Relaxed structures from a DFT study of an adlayer of OH on Al-terminated NiAl(100)

They can include metastable forms and reference structures, such as a clean host or a free molecule. Learned potentials proposed many of the starting structures, and made any amorphous part.

A slab (Al48H14Ni36O14), relaxed in rev-vdW-DF2 with the first 48 atoms held:
112
Lattice="10.3862 0 0 -3.9947 9.5872 0 0 0 25" pbc="T T F"
Al 1.997 0.4 6
Al 5.992 1.198 6
Al -0.399 1.997 6
Al 3.595 2.796 6
Al 7.59 3.595 6
Al 1.198 4.394 6
Al 5.193 5.193 6
Al -1.198 5.992 6
Al 2.796 6.791 6
Al 6.791 7.59 6
Al 0.399 8.389 6
Al 4.394 9.188 6
Ni 0 0 7.44
Ni 3.995 0.799 7.44
Ni 7.989 1.598 7.44
Ni 1.598 2.397 7.44
Ni 5.593 3.196 7.44
Ni -0.799 3.995 7.44
Ni 3.196 4.794 7.44
Ni 7.19 5.593 7.44
Ni 0.799 6.392 7.44
Ni 4.794 7.19 7.44
Ni -1.598 7.989 7.44
Ni 2.397 8.788 7.44
Al 1.997 0.4 8.881
Al 5.992 1.198 8.881
Al -0.399 1.997 8.881
Al 3.595 2.796 8.881
Al 7.59 3.595 8.881
Al 1.198 4.394 8.881
Al 5.193 5.193 8.881
Al -1.198 5.992 8.881
Al 2.796 6.791 8.881
Al 6.791 7.59 8.881
Al 0.399 8.389 8.881
Al 4.394 9.188 8.881
Ni 0 0 10.321
Ni 3.995 0.799 10.321
Ni 7.989 1.598 10.321
Ni 1.598 2.397 10.321
Ni 5.593 3.196 10.321
Ni -0.799 3.995 10.321
Ni 3.196 4.794 10.321
Ni 7.19 5.593 10.321
Ni 0.799 6.392 10.321
Ni 4.794 7.19 10.321
Ni -1.598 7.989 10.321
Ni 2.397 8.788 10.321
Al 1.994 0.388 11.735
Al 6.019 1.183 11.708
Al 3.612 2.804 11.7
Al 1.215 4.391 11.738
Al 5.203 5.196 11.727
Al -1.22 5.998 11.741
Al 6.773 7.594 11.725
Al 4.374 9.192 11.714
Al -0.381 2.015 11.761
Al 7.604 3.614 11.753
Al 2.773 6.778 11.761
Al 0.379 8.377 11.76
Ni 10.364 0.036 13.136
Ni 4.012 0.816 13.079
Ni 5.64 3.187 13.147
Ni -0.779 4.019 13.129
Ni 3.253 4.798 13.146
Ni 0.748 6.378 13.131
Ni 8.029 1.656 13.159
Ni 1.653 2.366 13.153
Ni 7.151 5.593 13.197
Ni 4.727 7.173 13.167
Ni -1.62 8.002 13.199
Ni 2.33 8.731 13.181
Al 4.386 9.181 14.443
Al 5.967 1.191 14.461
Al 3.602 2.819 14.505
Al 6.793 7.591 14.509
Al 1.21 4.398 14.579
Al 2.097 0.396 14.695
Al 5.249 5.109 14.705
Al -1.252 5.965 14.665
Al -0.295 1.97 14.983
Al 7.626 3.542 14.957
Al 0.4 8.255 15.01
Al 2.929 6.725 15.054
O 1.954 5.414 15.948
O -0.591 9.518 15.942
O 0.807 0.82 15.992
O 8.539 2.262 16.021
O 0.503 3.358 15.963
O -1.847 4.813 16.006
O -0.433 6.926 16.018
O 1.945 7.974 16.046
O 6.12 4.029 16.055
O 4.414 6.128 16.069
O 5.77 1.176 16.246
O 4.306 9.25 16.243
H 3.98 0.626 16.347
H 8.19 1.375 16.312
O 3.293 2.986 16.278
O 6.659 7.708 16.345
H 5.089 6.755 16.428
H 2.461 8.745 16.382
H -3.495 9.557 16.39
H 1.217 3.011 16.542
H -1.106 4.366 16.474
H 2.542 4.802 16.452
H 0.23 6.448 16.558
H 5.996 2.024 16.666
H 5.02 8.812 16.74
H 4.088 3.042 16.833
H 6.471 4.552 16.803
H -2.942 7.39 16.829

A slab (Al48H14Ni36O14), relaxed in rev-vdW-DF2 with the first 48 atoms held:
112
Lattice="10.3862 0 0 -3.9947 9.5872 0 0 0 25" pbc="T T F"
Al 1.997 0.4 6
Al 5.992 1.198 6
Al -0.399 1.997 6
Al 3.595 2.796 6
Al 7.59 3.595 6
Al 1.198 4.394 6
Al 5.193 5.193 6
Al -1.198 5.992 6
Al 2.796 6.791 6
Al 6.791 7.59 6
Al 0.399 8.389 6
Al 4.394 9.188 6
Ni 0 0 7.44
Ni 3.995 0.799 7.44
Ni 7.989 1.598 7.44
Ni 1.598 2.397 7.44
Ni 5.593 3.196 7.44
Ni -0.799 3.995 7.44
Ni 3.196 4.794 7.44
Ni 7.19 5.593 7.44
Ni 0.799 6.392 7.44
Ni 4.794 7.19 7.44
Ni -1.598 7.989 7.44
Ni 2.397 8.788 7.44
Al 1.997 0.4 8.881
Al 5.992 1.198 8.881
Al -0.399 1.997 8.881
Al 3.595 2.796 8.881
Al 7.59 3.595 8.881
Al 1.198 4.394 8.881
Al 5.193 5.193 8.881
Al -1.198 5.992 8.881
Al 2.796 6.791 8.881
Al 6.791 7.59 8.881
Al 0.399 8.389 8.881
Al 4.394 9.188 8.881
Ni 0 0 10.321
Ni 3.995 0.799 10.321
Ni 7.989 1.598 10.321
Ni 1.598 2.397 10.321
Ni 5.593 3.196 10.321
Ni -0.799 3.995 10.321
Ni 3.196 4.794 10.321
Ni 7.19 5.593 10.321
Ni 0.799 6.392 10.321
Ni 4.794 7.19 10.321
Ni -1.598 7.989 10.321
Ni 2.397 8.788 10.321
Al 1.992 0.417 11.734
Al 6.013 1.183 11.738
Al 3.627 2.782 11.721
Al 1.215 4.39 11.732
Al 5.196 5.182 11.732
Al -1.209 6.004 11.744
Al 6.79 7.591 11.686
Al 4.345 9.205 11.71
Al -0.371 2.009 11.76
Al 7.606 3.613 11.758
Al 2.785 6.778 11.764
Al 0.382 8.362 11.753
Ni 4.011 0.744 13.141
Ni -0.759 4.008 13.119
Ni 3.23 4.772 13.144
Ni 4.809 7.212 13.074
Ni -1.646 8.054 13.138
Ni 6.337 9.564 13.09
Ni 8.072 1.665 13.164
Ni 1.659 2.395 13.168
Ni 5.676 3.201 13.203
Ni 7.161 5.609 13.154
Ni 0.784 6.349 13.169
Ni 2.286 8.666 13.258
Al 6 1.185 14.489
Al 3.621 2.817 14.516
Al 6.795 7.577 14.486
Al 4.342 9.172 14.451
Al 1.206 4.378 14.645
Al -1.195 6.02 14.617
Al 1.842 0.46 14.697
Al 5.086 5.301 14.691
Al -0.568 2.125 14.98
Al 7.438 3.762 15.01
Al 2.584 6.83 14.996
Al 0.211 8.502 15.026
O 0.497 0.917 15.935
O -1.864 4.942 15.944
O 4.156 6.386 15.937
O 3.141 0.128 16.005
O 8.302 2.443 16.043
O 0.349 3.417 15.993
O 1.847 5.44 16.021
O -0.681 7.17 15.968
O 5.986 4.382 16.066
O 1.692 8.059 16.194
H 10.29 0.221 16.308
O 6.114 1.151 16.296
H 7.602 1.78 16.326
O 3.497 2.785 16.314
H 4.582 7.22 16.257
O 7.008 7.458 16.266
O 4.668 9.004 16.255
H 3.428 1.017 16.362
H -1.157 4.481 16.447
H -1.52 7.43 16.429
H 5.927 0.248 16.627
H 2.513 4.989 16.577
H 0.934 3.004 16.657
H 4.356 2.984 16.735
H 6.337 4.996 16.745
H 6.403 7.947 16.847
H 3.962 9.335 16.838
H 1.286 7.508 16.896

A slab (Al48H14Ni36O14), relaxed in rev-vdW-DF2 with the first 48 atoms held:
112
Lattice="10.3862 0 0 -3.9947 9.5872 0 0 0 25" pbc="T T F"
Al 1.997 0.4 6
Al 5.992 1.198 6
Al -0.399 1.997 6
Al 3.595 2.796 6
Al 7.59 3.595 6
Al 1.198 4.394 6
Al 5.193 5.193 6
Al -1.198 5.992 6
Al 2.796 6.791 6
Al 6.791 7.59 6
Al 0.399 8.389 6
Al 4.394 9.188 6
Ni 0 0 7.44
Ni 3.995 0.799 7.44
Ni 7.989 1.598 7.44
Ni 1.598 2.397 7.44
Ni 5.593 3.196 7.44
Ni -0.799 3.995 7.44
Ni 3.196 4.794 7.44
Ni 7.19 5.593 7.44
Ni 0.799 6.392 7.44
Ni 4.794 7.19 7.44
Ni -1.598 7.989 7.44
Ni 2.397 8.788 7.44
Al 1.997 0.4 8.881
Al 5.992 1.198 8.881
Al -0.399 1.997 8.881
Al 3.595 2.796 8.881
Al 7.59 3.595 8.881
Al 1.198 4.394 8.881
Al 5.193 5.193 8.881
Al -1.198 5.992 8.881
Al 2.796 6.791 8.881
Al 6.791 7.59 8.881
Al 0.399 8.389 8.881
Al 4.394 9.188 8.881
Ni 0 0 10.321
Ni 3.995 0.799 10.321
Ni 7.989 1.598 10.321
Ni 1.598 2.397 10.321
Ni 5.593 3.196 10.321
Ni -0.799 3.995 10.321
Ni 3.196 4.794 10.321
Ni 7.19 5.593 10.321
Ni 0.799 6.392 10.321
Ni 4.794 7.19 10.321
Ni -1.598 7.989 10.321
Ni 2.397 8.788 10.321
Al 1.98 0.406 11.729
Al -0.41 2.021 11.743
Al 3.574 2.785 11.698
Al 1.188 4.388 11.718
Al 5.215 5.175 11.738
Al 2.813 6.782 11.724
Al 6.822 7.587 11.695
Al 4.384 9.192 11.68
Al 5.979 1.179 11.754
Al 7.579 3.594 11.821
Al -1.182 6.023 11.758
Al 0.389 8.398 11.801
Ni 3.895 0.834 13.144
Ni 5.507 3.126 13.139
Ni 3.212 4.769 13.114
Ni 7.212 5.652 13.13
Ni 4.851 7.199 13.107
Ni 2.437 8.758 13.114
Ni 6.349 9.562 13.052
Ni 8.009 1.556 13.152
Ni 1.564 2.369 13.206
Ni -0.793 4.046 13.173
Ni 0.856 6.405 13.167
Ni -1.628 8.079 13.237
Al 3.55 2.845 14.543
Al 1.212 4.414 14.518
Al 6.78 7.603 14.544
Al 4.39 9.149 14.489
Al 5.362 5.096 14.635
Al 6.001 1.254 14.672
Al -0.451 2.008 14.652
Al -1.179 6.077 14.69
Al 3.028 6.631 14.654
Al 1.976 0.414 14.802
Al 0.818 8.152 14.988
O 5.086 0.154 15.808
O 0.409 0.804 15.782
Al 7.74 3.573 15.839
O 4.253 5.948 15.897
O -0.464 7.277 15.993
O 6.95 1.946 16.131
O 2.128 7.363 16.072
H 4.173 0.397 16.245
O -1.031 2.859 16.233
O 6.101 4.279 16.167
O -1.963 5.24 16.165
O 3.667 3.06 16.347
O 1.088 4.389 16.314
O 6.73 7.369 16.332
O 4.203 9.187 16.291
O 2.759 0.432 16.512
H 7.501 1.178 16.463
H -0.293 3.509 16.48
H 5.398 3.653 16.49
H 7.771 5.933 16.485
H 2.733 8.014 16.508
H 3.892 5.36 16.59
H 5.875 6.982 16.61
H 0.6 1.099 16.693
H 1.891 3.99 16.711
H -0.022 6.77 16.707
H 5.052 9.038 16.747
H 3.414 2.255 16.845
H -1.409 9.178 16.977

A slab (Al48H17Ni36O17), relaxed in rev-vdW-DF2 with the first 48 atoms held:
118
Lattice="10.3862 0 0 -3.9947 9.5872 0 0 0 25" pbc="T T F"
Al 1.997 0.4 6
Al 5.992 1.198 6
Al -0.399 1.997 6
Al 3.595 2.796 6
Al 7.59 3.595 6
Al 1.198 4.394 6
Al 5.193 5.193 6
Al -1.198 5.992 6
Al 2.796 6.791 6
Al 6.791 7.59 6
Al 0.399 8.389 6
Al 4.394 9.188 6
Ni 0 0 7.44
Ni 3.995 0.799 7.44
Ni 7.989 1.598 7.44
Ni 1.598 2.397 7.44
Ni 5.593 3.196 7.44
Ni -0.799 3.995 7.44
Ni 3.196 4.794 7.44
Ni 7.19 5.593 7.44
Ni 0.799 6.392 7.44
Ni 4.794 7.19 7.44
Ni -1.598 7.989 7.44
Ni 2.397 8.788 7.44
Al 1.997 0.4 8.881
Al 5.992 1.198 8.881
Al -0.399 1.997 8.881
Al 3.595 2.796 8.881
Al 7.59 3.595 8.881
Al 1.198 4.394 8.881
Al 5.193 5.193 8.881
Al -1.198 5.992 8.881
Al 2.796 6.791 8.881
Al 6.791 7.59 8.881
Al 0.399 8.389 8.881
Al 4.394 9.188 8.881
Ni 0 0 10.321
Ni 3.995 0.799 10.321
Ni 7.989 1.598 10.321
Ni 1.598 2.397 10.321
Ni 5.593 3.196 10.321
Ni -0.799 3.995 10.321
Ni 3.196 4.794 10.321
Ni 7.19 5.593 10.321
Ni 0.799 6.392 10.321
Ni 4.794 7.19 10.321
Ni -1.598 7.989 10.321
Ni 2.397 8.788 10.321
Al 1.996 0.437 11.705
Al -0.382 1.984 11.704
Al 3.638 2.812 11.661
Al 1.191 4.478 11.745
Al 5.192 5.174 11.735
Al -1.258 5.998 11.735
Al 6.036 1.172 11.776
Al 7.573 3.586 11.754
Al 2.764 6.758 11.805
Al 6.782 7.538 11.808
Al 0.406 8.417 11.767
Al 4.398 9.164 11.758
Ni 3.989 0.933 13.073
Ni 8.049 1.655 13.131
Ni 1.655 2.518 13.07
Ni -0.789 3.948 13.117
Ni 3.291 4.719 13.063
Ni -1.555 8.142 13.12
Ni 2.45 8.725 13.113
Ni -3.95 9.541 13.096
Ni 7.032 5.467 13.225
Ni 0.515 6.488 13.227
Ni 5.634 3.081 13.293
Ni 4.721 7.11 13.277
Al -0.266 1.942 14.538
Al 3.556 2.834 14.494
Al -1.472 6.009 14.47
Al 2.08 0.508 14.585
Al 1.139 4.348 14.583
Al 4.521 9.173 14.581
Al 5.921 1.081 14.878
Al 6.668 7.557 14.897
Al 8.019 3.602 15.064
O 1.636 6.013 15.14
O 1.493 8.855 15.068
Al 5.642 4.915 15.172
Al 3.358 6.52 15.162
Al -0.191 8.168 15.408
O 7.471 0.538 15.783
O 0.877 1.18 15.848
O -1.995 7.472 15.772
H 2.148 8.466 15.791
O -1.527 5.011 15.998
H 1.084 6.354 16.009
O 5.699 8.742 16.017
O 3.128 0.082 16.118
O 9.048 2.404 16.072
H 8.063 1.232 16.195
O 6.571 3.677 16.177
O 4.118 5.189 16.156
O 6.295 6.295 16.213
O 3.17 2.888 16.299
H 6.256 9.515 16.3
H 3.851 0.694 16.41
H 1.37 1.813 16.417
O 0.735 3.909 16.351
H 3.606 4.342 16.373
H -0.657 4.784 16.43
H 6.09 2.871 16.532
H -2.089 7.024 16.643
O 3.065 7.628 16.593
O 5.294 1.509 16.66
H -0.686 2.861 16.661
H 3.893 2.466 16.822
O 0.319 7.144 16.849
H 1.545 3.853 16.89
H 5.698 6.541 16.939
H 3.803 8.181 16.902
H 5.805 0.965 17.286
H 1.072 7.476 17.372

A slab (Al48H17Ni36O17), relaxed in rev-vdW-DF2 with the first 48 atoms held:
118
Lattice="10.3862 0 0 -3.9947 9.5872 0 0 0 25" pbc="T T F"
Al 1.997 0.4 6
Al 5.992 1.198 6
Al -0.399 1.997 6
Al 3.595 2.796 6
Al 7.59 3.595 6
Al 1.198 4.394 6
Al 5.193 5.193 6
Al -1.198 5.992 6
Al 2.796 6.791 6
Al 6.791 7.59 6
Al 0.399 8.389 6
Al 4.394 9.188 6
Ni 0 0 7.44
Ni 3.995 0.799 7.44
Ni 7.989 1.598 7.44
Ni 1.598 2.397 7.44
Ni 5.593 3.196 7.44
Ni -0.799 3.995 7.44
Ni 3.196 4.794 7.44
Ni 7.19 5.593 7.44
Ni 0.799 6.392 7.44
Ni 4.794 7.19 7.44
Ni -1.598 7.989 7.44
Ni 2.397 8.788 7.44
Al 1.997 0.4 8.881
Al 5.992 1.198 8.881
Al -0.399 1.997 8.881
Al 3.595 2.796 8.881
Al 7.59 3.595 8.881
Al 1.198 4.394 8.881
Al 5.193 5.193 8.881
Al -1.198 5.992 8.881
Al 2.796 6.791 8.881
Al 6.791 7.59 8.881
Al 0.399 8.389 8.881
Al 4.394 9.188 8.881
Ni 0 0 10.321
Ni 3.995 0.799 10.321
Ni 7.989 1.598 10.321
Ni 1.598 2.397 10.321
Ni 5.593 3.196 10.321
Ni -0.799 3.995 10.321
Ni 3.196 4.794 10.321
Ni 7.19 5.593 10.321
Ni 0.799 6.392 10.321
Ni 4.794 7.19 10.321
Ni -1.598 7.989 10.321
Ni 2.397 8.788 10.321
Al 2.022 0.439 11.75
Al -0.401 2.069 11.675
Al 3.616 2.746 11.706
Al 1.199 4.395 11.682
Al -1.305 6.04 11.748
Al 2.804 6.691 11.72
Al 0.424 8.384 11.723
Al 6.109 1.093 11.829
Al 7.523 3.671 11.832
Al 5.247 5.149 11.813
Al 6.73 7.666 11.843
Al 4.394 9.185 11.787
Ni 0.706 6.338 13.004
Ni 0.016 0.241 13.098
Ni 4.114 0.761 13.101
Ni 8.163 1.788 13.137
Ni 1.557 2.463 13.088
Ni -0.818 4.092 13.117
Ni 3.258 4.65 13.058
Ni -1.589 8.116 13.111
Ni 5.536 2.932 13.24
Ni 4.673 7.064 13.213
Ni 2.45 8.416 13.223
Ni 7.065 5.87 13.424
Al 1.281 4.525 14.499
Al 0.408 8.325 14.52
Al 4.546 9.179 14.478
Al 3.314 2.548 14.632
Al -1.186 6.113 14.595
Al -0.27 2.252 14.849
Al 4.981 4.747 14.839
Al 1.642 0.161 14.926
Al 7.821 3.869 14.883
Al 5.771 1.184 15.115
Al 3.054 6.981 15.248
O 7.403 0.554 15.543
O 1.969 5.633 15.847
Al 6.469 7.117 15.8
O 2.836 1.221 15.883
O 0.584 3.572 15.938
O 6.353 4.142 15.878
O -0.232 7.149 15.857
O 0.937 9.353 15.947
H 7.901 1.325 15.992
O 3.75 3.714 16.004
O 4.658 6.177 16.013
O 0.362 1.04 16.119
O 8.582 2.568 16.066
O -1.61 5.058 16.078
O -2.483 8.324 16.104
O 5.367 8.561 16.056
H 3.6 0.688 16.24
H -0.088 4.174 16.35
H 0.458 6.643 16.345
H -1.611 7.904 16.324
H 2.456 4.997 16.426
H 5.883 9.356 16.387
H 6.143 3.378 16.527
H 1.648 8.763 16.483
H 4.239 3.149 16.663
H -2.268 5.472 16.736
H 0.896 1.501 16.794
O 5.571 2.066 16.805
O 2.709 7.857 16.842
H 8.794 2.938 16.941
H 4.652 5.956 16.972
H 3.446 8.466 17.027
O 6.865 6.304 17.394
H 5.682 1.449 17.546
H 7.24 6.955 18.009

A slab (Al48H17Ni36O17), relaxed in rev-vdW-DF2 with the first 48 atoms held:
118
Lattice="10.3862 0 0 -3.9947 9.5872 0 0 0 25" pbc="T T F"
Al 1.997 0.4 6
Al 5.992 1.198 6
Al -0.399 1.997 6
Al 3.595 2.796 6
Al 7.59 3.595 6
Al 1.198 4.394 6
Al 5.193 5.193 6
Al -1.198 5.992 6
Al 2.796 6.791 6
Al 6.791 7.59 6
Al 0.399 8.389 6
Al 4.394 9.188 6
Ni 0 0 7.44
Ni 3.995 0.799 7.44
Ni 7.989 1.598 7.44
Ni 1.598 2.397 7.44
Ni 5.593 3.196 7.44
Ni -0.799 3.995 7.44
Ni 3.196 4.794 7.44
Ni 7.19 5.593 7.44
Ni 0.799 6.392 7.44
Ni 4.794 7.19 7.44
Ni -1.598 7.989 7.44
Ni 2.397 8.788 7.44
Al 1.997 0.4 8.881
Al 5.992 1.198 8.881
Al -0.399 1.997 8.881
Al 3.595 2.796 8.881
Al 7.59 3.595 8.881
Al 1.198 4.394 8.881
Al 5.193 5.193 8.881
Al -1.198 5.992 8.881
Al 2.796 6.791 8.881
Al 6.791 7.59 8.881
Al 0.399 8.389 8.881
Al 4.394 9.188 8.881
Ni 0 0 10.321
Ni 3.995 0.799 10.321
Ni 7.989 1.598 10.321
Ni 1.598 2.397 10.321
Ni 5.593 3.196 10.321
Ni -0.799 3.995 10.321
Ni 3.196 4.794 10.321
Ni 7.19 5.593 10.321
Ni 0.799 6.392 10.321
Ni 4.794 7.19 10.321
Ni -1.598 7.989 10.321
Ni 2.397 8.788 10.321
Al 2.019 0.415 11.736
Al -0.421 2.085 11.726
Al 3.618 2.723 11.721
Al 0.414 8.393 11.734
Al 4.418 9.155 11.727
Al 5.987 1.126 11.75
Al 7.636 3.651 11.803
Al 1.122 4.452 11.825
Al 5.238 5.18 11.775
Al -1.215 6.008 11.758
Al 2.781 6.726 11.779
Al 6.723 7.637 11.782
Ni 3.26 4.623 13.002
Ni -1.648 7.994 13.028
Ni 0.047 0.209 13.074
Ni 7.943 1.541 13.073
Ni 1.631 2.456 13.109
Ni 5.619 3.099 13.068
Ni 4.015 0.715 13.186
Ni 7.151 5.754 13.233
Ni 0.71 6.552 13.158
Ni 4.695 7.091 13.238
Ni 2.488 8.679 13.165
Ni -0.929 4.493 13.653
Al 4.559 9.232 14.541
Al -0.618 2.214 14.57
Al 7.447 3.519 14.585
Al 1.24 4.242 14.68
Al 3.973 2.462 14.838
Al 5.183 5.123 14.77
Al 1.783 0.916 14.881
Al 7.069 7.672 14.861
Al -0.188 8.362 14.851
Al 5.998 0.651 14.954
O 1.801 5.96 15.091
Al 3.216 7.058 15.284
O 3.784 4.105 15.552
Al -1.4 5.543 15.731
O -1.893 8.878 15.743
H 1.106 6.292 15.751
O 5.806 8.618 15.805
O 8.418 2.604 15.942
O 7.522 0.3 15.969
O 0.315 1.405 16.02
O 6.437 4.335 15.968
O 0.924 9.147 16.03
O 5.423 2.031 16.091
O 4.682 6.321 16.14
H 7.893 1.202 16.249
O 2.881 1.718 16.171
O -0.214 6.89 16.15
H 3.146 4.292 16.282
O 7.586 6.599 16.335
H 6.128 9.428 16.274
H 6.029 3.525 16.388
O 1.36 3.803 16.521
H 1.554 8.491 16.548
H 0.582 2.169 16.592
H 2.389 2.452 16.619
H 6.868 5.967 16.56
H 8.717 3.232 16.672
H -1.892 8.945 16.722
H 4.976 1.551 16.818
H 4.49 5.98 17.034
O 2.584 7.563 16.954
H 0.651 4.2 17.08
H -0.171 7.153 17.089
O -1.109 4.608 17.296
H 3.2 8.223 17.322
H -1.586 4.931 18.076

A slab (Al48H17Ni36O17), relaxed in rev-vdW-DF2 with the first 48 atoms held:
118
Lattice="10.3862 0 0 -3.9947 9.5872 0 0 0 25" pbc="T T F"
Al 1.997 0.4 6
Al 5.992 1.198 6
Al -0.399 1.997 6
Al 3.595 2.796 6
Al 7.59 3.595 6
Al 1.198 4.394 6
Al 5.193 5.193 6
Al -1.198 5.992 6
Al 2.796 6.791 6
Al 6.791 7.59 6
Al 0.399 8.389 6
Al 4.394 9.188 6
Ni 0 0 7.44
Ni 3.995 0.799 7.44
Ni 7.989 1.598 7.44
Ni 1.598 2.397 7.44
Ni 5.593 3.196 7.44
Ni -0.799 3.995 7.44
Ni 3.196 4.794 7.44
Ni 7.19 5.593 7.44
Ni 0.799 6.392 7.44
Ni 4.794 7.19 7.44
Ni -1.598 7.989 7.44
Ni 2.397 8.788 7.44
Al 1.997 0.4 8.881
Al 5.992 1.198 8.881
Al -0.399 1.997 8.881
Al 3.595 2.796 8.881
Al 7.59 3.595 8.881
Al 1.198 4.394 8.881
Al 5.193 5.193 8.881
Al -1.198 5.992 8.881
Al 2.796 6.791 8.881
Al 6.791 7.59 8.881
Al 0.399 8.389 8.881
Al 4.394 9.188 8.881
Ni 0 0 10.321
Ni 3.995 0.799 10.321
Ni 7.989 1.598 10.321
Ni 1.598 2.397 10.321
Ni 5.593 3.196 10.321
Ni -0.799 3.995 10.321
Ni 3.196 4.794 10.321
Ni 7.19 5.593 10.321
Ni 0.799 6.392 10.321
Ni 4.794 7.19 10.321
Ni -1.598 7.989 10.321
Ni 2.397 8.788 10.321
Al -0.417 2.072 11.677
Al 3.615 2.753 11.711
Al 1.197 4.4 11.681
Al -1.293 6.031 11.749
Al 2.817 6.699 11.724
Al 0.43 8.381 11.712
Al 2.014 0.441 11.756
Al 6.108 1.104 11.816
Al 7.53 3.674 11.835
Al 5.227 5.141 11.806
Al 4.396 9.182 11.787
Al 6.739 7.661 11.851
Ni 0.735 6.351 13.007
Ni -0.009 0.249 13.107
Ni 4.127 0.755 13.074
Ni 8.134 1.776 13.134
Ni 1.538 2.467 13.061
Ni 3.23 4.658 13.078
Ni -1.569 8.106 13.084
Ni -0.805 4.087 13.152
Ni 4.705 7.067 13.209
Ni 2.457 8.449 13.219
Ni 5.554 2.94 13.262
Ni 7.056 5.792 13.375
Al 1.241 4.512 14.524
Al 0.404 8.354 14.516
Al 4.495 9.203 14.495
Al 3.332 2.521 14.574
Al -1.171 6.143 14.581
Al 1.612 0.105 14.902
Al -0.27 2.229 14.862
Al 7.806 3.911 14.938
Al 4.954 4.704 14.873
Al 5.799 1.208 15.122
Al 2.991 6.975 15.171
O 7.436 0.634 15.624
O 1.886 5.664 15.842
O -0.252 7.202 15.848
O 2.784 1.201 15.853
Al 6.39 7.1 15.851
O 0.945 9.387 15.928
O 0.747 3.438 15.979
O 3.696 3.659 16.015
O 6.325 4.136 15.966
O -1.652 5.144 16.031
O 4.564 6.15 16.007
O 0.292 0.945 16.118
H 7.939 1.374 16.093
O 8.671 2.666 16.086
O -2.547 8.261 16.053
O 5.28 8.519 16.06
H 3.563 0.691 16.217
H 0.415 6.667 16.337
H 1.545 3.051 16.391
H -1.691 7.864 16.354
H 5.814 9.32 16.365
H 2.311 5.131 16.543
H 1.649 8.772 16.463
H 6.107 3.308 16.556
H 4.197 3.086 16.661
H -2.235 5.609 16.717
O 5.531 2.064 16.841
H -1.318 3.211 16.795
O 2.679 7.851 16.794
H 0.733 1.248 16.931
H 4.403 5.989 16.962
H 3.439 8.432 16.985
O 6.87 6.353 17.421
H 5.712 1.452 17.571
H 6.475 5.483 17.587

A slab (Al48H18Ni36O18), relaxed in rev-vdW-DF2 with the first 48 atoms held:
120
Lattice="10.3862 0 0 -3.9947 9.5872 0 0 0 25" pbc="T T F"
Al 1.997 0.4 6
Al 5.992 1.198 6
Al -0.399 1.997 6
Al 3.595 2.796 6
Al 7.59 3.595 6
Al 1.198 4.394 6
Al 5.193 5.193 6
Al -1.198 5.992 6
Al 2.796 6.791 6
Al 6.791 7.59 6
Al 0.399 8.389 6
Al 4.394 9.188 6
Ni 0 0 7.44
Ni 3.995 0.799 7.44
Ni 7.989 1.598 7.44
Ni 1.598 2.397 7.44
Ni 5.593 3.196 7.44
Ni -0.799 3.995 7.44
Ni 3.196 4.794 7.44
Ni 7.19 5.593 7.44
Ni 0.799 6.392 7.44
Ni 4.794 7.19 7.44
Ni -1.598 7.989 7.44
Ni 2.397 8.788 7.44
Al 1.997 0.4 8.881
Al 5.992 1.198 8.881
Al -0.399 1.997 8.881
Al 3.595 2.796 8.881
Al 7.59 3.595 8.881
Al 1.198 4.394 8.881
Al 5.193 5.193 8.881
Al -1.198 5.992 8.881
Al 2.796 6.791 8.881
Al 6.791 7.59 8.881
Al 0.399 8.389 8.881
Al 4.394 9.188 8.881
Ni 0 0 10.321
Ni 3.995 0.799 10.321
Ni 7.989 1.598 10.321
Ni 1.598 2.397 10.321
Ni 5.593 3.196 10.321
Ni -0.799 3.995 10.321
Ni 3.196 4.794 10.321
Ni 7.19 5.593 10.321
Ni 0.799 6.392 10.321
Ni 4.794 7.19 10.321
Ni -1.598 7.989 10.321
Ni 2.397 8.788 10.321
Al 5.992 1.176 11.713
Al -0.38 1.863 11.651
Al 3.588 2.754 11.749
Al 7.557 3.66 11.697
Al 1.221 4.495 11.71
Al 0.386 8.413 11.73
Al 5.275 5.25 11.848
Al 2.818 6.798 11.775
Al 6.786 7.598 11.812
Al 4.463 9.161 11.823
Al 1.965 0.41 11.915
Al -1.301 5.971 11.909
Ni -0.732 3.729 12.906
Ni 7.94 1.713 13.039
Ni 0.745 6.505 12.998
Ni 1.512 2.64 13.061
Ni 5.586 3.144 13.083
Ni 3.316 4.746 13.076
Ni 2.456 8.832 13.097
Ni 4.113 0.724 13.237
Ni -1.507 8.034 13.212
Ni 4.593 7.112 13.449
Ni 7.087 6.014 13.694
Ni -3.76 9.092 13.759
Al -0.324 1.685 14.385
Al 7.795 3.794 14.402
Al 3.298 2.557 14.585
Al 5.922 1.361 14.725
Al 4.362 9.242 14.657
Al 0.794 4.181 14.842
O 1.288 5.906 14.832
Al 0.107 8.548 15.01
Al 5.405 4.741 15.071
Al 2.849 6.801 15.145
O -1.074 4.459 15.487
Al 6.018 7.357 15.473
H 0.599 6.286 15.562
O 7.347 0.78 15.762
O 4.004 3.768 15.785
O 2.2 1.816 15.867
O 6.787 3.671 15.948
O 1.774 8.211 15.866
Al -2.001 6.05 15.958
Al 1.547 0.094 16.063
H 8.083 1.421 16.091
O 9.492 2.087 16.108
O -0.405 6.946 16.109
H -1.021 3.749 16.209
H 2.322 8.959 16.193
H 1.794 2.652 16.387
H 6.385 2.916 16.445
O 4.846 8.469 16.364
O 5.157 1.631 16.526
O 5.497 5.909 16.48
O -2.865 7.8 16.481
O -0.685 9.312 16.523
H 4.229 3.284 16.613
O 1.249 3.929 16.588
H 3.782 0.59 16.668
H -0.383 1.585 16.817
H 1.93 4.583 16.875
H 4.564 6.022 16.886
O 3.041 6.134 16.864
H -0.261 7.246 17.029
H 5.248 9.06 17.04
H 5.694 1.144 17.175
H -2.928 7.588 17.445
O 0.525 0.464 17.543
H 2.744 6.806 17.5
O -2.165 5.68 17.688
H 7.495 5.092 17.936
H 0.935 0.985 18.252
